According to HISS, K2PbBiSb (space group Ima2, #46) has a mixing enthalpy with respect to Ibam K2PbSb2 and Ibam K2PbBi2 of 1.124 meV atom⁻¹.